crystal, space group, case, method, remark, result
aqueous-phase scission of the silicon–oxygen bond in Si(OH)F2-OSiH3 (a molecular model for SiO2) by the HF2⁻ ion, -, "6 further explicit waters, etchant at 1 mol/L, associative path", ωB97M-V/SMD//B3LYP-D4, this method missed its lab check; the change with temperature is unreliable, Gibbs energy of activation at 80 °C taken as the largest increase from the reactants or any preceding minimum 39.8 kJ mol⁻¹
H-terminated Si(111) (apart from the reaction site), -, "band of the bend of SiH bonded to three Si (2 modes per cell) beside the reacting site before the step SiH2Cl2(g) → SiH2Cl* + Cl* (at two neighbouring top atoms (bare Si and bare Si)), 1.2 nm² cell", r2SCAN+rVV10, -, intensity-weighted ⟨ν̃_harm⟩ 629 cm-1; harmonic wavenumber with deuterium substituted for hydrogen 469 cm-1
interstitial O near the interface of SiO2 on 4H-SiC(1-100), -, "4.7 Å into the amorphous SiO2 from interface 2, bonded to 1 O + 1 Si at charge 0, bonded to 2 Si at charge -2", HSE06, one site in one model; this method missed its lab check, "E(0/-1) − EV in terms of the 4H-SiC valence band edge 1.39 eV; 0/-1 charge-transition level with respect to the 4H-SiC CBM, positive below it 1.75 eV; (0/-1) charge transition level above the VBM of amorphous SiO2 3.76 eV; conduction band minimum of amorphous SiO2 minus the (0/-1) charge transition level 3.71 eV; E(-1/-2) − EV in terms of the 4H-SiC valence band edge 1.42 eV; -1/-2 charge-transition level with respect to the 4H-SiC CBM, positive below it 1.72 eV"
amorphous oxide of Ga and Zn in the atomic ratio 2:1, -, "Ga atom (bonded to 5 O at 1.84 to 2.05 Å), defect-free, quenched sample 5", LAK on r2SCAN geometries, such values missed their lab check; a learned potential made the glass, C_Q(⁷¹Ga) -20.9 MHz
the reactant complex of the gas-phase abstraction Hf(N(CH3)2)4 + OH → Hf(CH3NCH2)(N(CH3)2)3 + H2O, -, doublet, ωB97X-D3(BJ), -, r(C–H) of the scissile bond 1.10 Å; Mayer bond order (MBO) of the C–H bond cleaved during the reaction 0.94; r(O–H) for the bond made in the reaction 2.43 Å; oxygen-hydrogen bond order from Mayer analysis for the bond that the reaction forms 0.00
Ni(cyclo[CCHCHCHCH])(NO) adsorbed at NiAl(100) terminated by Al, -, -, rev-vdW-DF2, "an adsorbate's ring lies on the surface, and has nearly left its metal; some starts fell apart, so it may be short-lived", r(Ni–N) within the adsorbate 1.83 Å; r(Ni–O) within the adsorbate 2.21 Å; r(N–O) within the adsorbate 1.48 Å
AlH(acac) adsorbed on Al/Cu-terminated η2-CuAl(001) (axes b < c < a), -, acac: acetylacetonate, rev-vdW-DF2, this method missed its lab check, "formation energy relative to Al(s), CH4(g), H2O(g) and H2(g) 1.80 eV"
quartz (SiO2), P3_221, "Hf-P pair (Hf_{Si}–P_{Si}), charge 0, spin 1/2, about C1 symmetry, nucleus: Hf with 5 O at 1.91 to 2.82 Å, part of the defect, 3.17 Å from the atom with the most spin", HSE06, this charge is never the stable one; the isotropic part lacks core polarization, isotropic hyperfine coupling constant of ¹⁷⁷Hf 3.16 MHz; axial part (A∥ − A_iso)/2 of the ¹⁷⁷Hf hyperfine tensor 0.22 MHz
pristine AlN (10-10) facet, -, "surface Al atom (bonded to 3 N, and to F of the adsorbate; 0.1 Å below the adsorbate-free surface's top heavy atom) beside intact adsorbed octafluorocyclobutane, coverage 1.08 per nm²", r2SCAN on r2SCAN+rVV10 geometries, -, "Bader charge on Al in the ground state 2.39 e; Bader charge on Al in the core-hole state, including the charge of the hole 2.65 e"
"NH2/NH-terminated β-Si3N4(0001) (6.0 and 6.0 nm⁻², respectively)", -, "reaction N-SiF3* + NH3 → N-SiF2(NH2)* + HF (co-reactant's ligand exchange; following N-H* + SiF4 → N-SiF3* + HF; the grafted Si is bonded to one NH of the surface), 1.50 nm² cell", r2SCAN+rVV10, -, "highest occupied level of the slab relative to the vacuum level before the reaction -4.83 eV; pre-reaction slab LUMO (vs. vacuum) -0.83 eV; energy of the slab's highest occupied state with respect to vacuum after reaction and desorption of any gaseous byproduct -4.78 eV; E_LUMO − E_vac of the slab after reaction, with any gaseous byproduct removed -0.83 eV"
Ru interstitial in a-Y2O3, -, "charge 0, mean over cells' lowest sites", HSE06 on r2SCAN geometries, not checked against measurements; a learned potential made the glass; the glass settled further in some cells, incorporation energy relative to an isolated Ru atom -2.37 eV
monoclinic HfO₂, #14, "substitutional Tc on the Hf site, charge -2, spin 1/2, about C1 symmetry, nucleus: Tc with 6 O at 2.07 to 2.33 Å, part of the defect and with the most spin", r2SCAN on HSE06 geometries, "not checked against measurements; the sign means little, as η is near 1", eQV_zz/h for the technetium-99 nucleus 23.0 MHz
4H-SiC, -, "B-Ge pair (B_{Si}–Ge_{Si}), 4H polytype, charge 0, spin 1/2, on the hexagonal site of Si and the hexagonal site of Si, about C1 symmetry, nucleus: Si with 4 C at 1.86 to 1.89 Å, 1.86 Å from the atom with the most spin, the lower in isotropic coupling's size of 2 such", r2SCAN on HSE06 geometries, -, site spin magnetisation (Voronoi-cell integration) 0.003 electrons
amorphous oxide of Ga and Zn in the atomic ratio 1:5, -, "Zn atom (bonded to 5 O; to 4 O without the defect; 2.49 Å from the defect) at interstitial H (charge +1; as a hydroxyl; nearest metals Zn at 2.5 Å, Zn at 2.5 Å, Ga at 2.7 Å, Zn at 2.9 Å and Zn at 3.3 Å)", HSE06 on r2SCAN geometries, such values missed their lab check; a learned potential made the glass, C_Q(⁶⁷Zn) -18.2 MHz
amorphous oxide of In and Ga in the atomic ratio 1:1, -, "Ga atom (bonded to 5 O; 2.42 Å from the defect) at interstitial H (charge -1; as a hydroxyl; nearest metals In at 2.4 Å, Ga at 2.4 Å, Ga at 2.5 Å, Ga at 2.8 Å and Ga at 3.1 Å)", LAK on r2SCAN geometries, "such values missed their lab check; a learned potential made the glass; it may ionize in a larger cell; metals trap two of the electrons, and in HSE06 such forms are almost never as stable as charge +1", C_Q(⁷¹Ga) 13.7 MHz
interfacial diffusion of Si at the Mo(110)/TiN(111) coincidence interface with Ti-terminated TiN, -, "matched at 14:13 surface cells, rotated by 0.8°, TiN strained by 0.2% and -2.7%", PBEsol, the same calculation in r2SCAN missed its lab check; an idealized interface, ΔE_sub of Si relative to the most stable Si state there 0.00 eV; substitutional silicon–molybdenum vacancy pair energy relative to the most stable silicon state there 2.61 eV; energy of the Si interstitial/interstitialcy relative to the lowest-energy Si configuration there 2.64 eV
ordered AlSb0.75As0.25, P-43m, "Al-site Li (Li_{Al}), an ordered alloy", HSE06, a further charge may be stable, most positive stable charge 0.00 e; lowest charge state that is stable -2 e
BH2 adsorbate on Rh(111) predosed with 1.3 hfac per square nanometre, -, "1.57 nm² cell, hfac: hexafluoroacetylacetonate", optB88-vdW//rev-vdW-DF2, the same calculation in rev-vdW-DF2 missed its lab check on clean surfaces, "formation energy (reference species: BH3(g), H2(g)) -2.12 eV"
a single Sb adatom at a B step (with a triangular microfacet) of Ag(111), -, -, transition-state theory on PBEsol with r2SCAN+rVV10's prefactor, the same calculation in r2SCAN+rVV10 missed its lab check on barriers, per-path rate constant for hopping along the foot of the step at 25 °C 96000 s⁻¹; per-path rate constant for hopping along the foot of the step at 100 °C 2.7e+06 s⁻¹; per-path rate constant for hopping along the foot of the step at 250 °C 1.2e+08 s⁻¹; per-path rate constant for hopping along the foot of the step at 400 °C 1e+09 s⁻¹
one H atom on freestanding h-BN monolayer with a 4-atom nanopore (one B and its 3 nearest neighbours missing), -, -, RPBE-D3(0) on r2SCAN+rVV10 geometries, "r2SCAN+rVV10 missed the one such barrier measured; bonds of the sheet break open; only between two bound sites, not for getting free; leaving the opening costs more; partly strain, at r2SCAN+rVV10's lattice constant", sheet-crossing barrier Eb referenced to the landing site 0.23 eV
zinc-blende AlSb, -, "interstitial Zn (Zn_{i}), neutral", PBEsol, its small supercell probably lowers the symmetry, Zn-Al bond length (4 nearest Al atoms) 2.70 Å; Zn–Al stretching force constant for the 4 nearest Al neighbors 1.8 eV/Å²; Zn-Sb bond length (6 nearest Sb atoms) 3.13 Å; Zn–Sb stretching force constant for the 6 nearest Sb neighbors 0.9 eV/Å²
"bilayer α-In2Se3-type In2S3 with neither fourfold side at the interface, sliding from AbBcA BaCcB to AbBcA CbAaC stacking", -, "at +4% biaxial strain, sites lettered from the bottom, anions in capitals", rev-vdW-DF2, not checked against measurements; this method probably binds layers somewhat too strongly; a change to the β form may be easier than sliding, sliding energy barrier 30.73 meV per unit cell; interlayer sliding barrier per unit area 2.168 meV Å⁻²
ZB GaAs, -, "Ga-S pair (Ga_{As}–S_{As}), charge +1, spin 1, about Cs symmetry, nucleus: As with 4 Ga at 2.45 to 2.49 Å, 3.94 Å from the atom with the most spin, mean of 2 alike", HSE06, the ground state is unsure, ⁷⁵As nuclear quadrupole coupling constant -25.8 MHz; EFG asymmetry (Vxx − Vyy)/Vzz 0.51; site spin magnetisation (Voronoi-cell integration) 0.068 electrons; s contribution to the site's PAW-sphere spin magnetisation 0.002 electrons; spin-up minus spin-down p occupation in the atom's PAW sphere 0.037 electrons; d-orbital spin population in the atom's PAW sphere 0.001 electrons
reaction Co(tmeda)Cl2* → Co(CH3N(CH2)CH2CH2N(CH3)CH3)Cl2* + H* on Si-terminated CoSi2(111) precovered with 8.1 Cl per nm², -, "1.49 nm² cell, tmeda: tetramethylethylenediamine", RPBE//rev-vdW-DF2, "the surface itself rearranges; the barrier may be far too high, as the path may not begin at the reactant's lowest pose", barrier height from the adsorbed reactant to the transition state 3.51 eV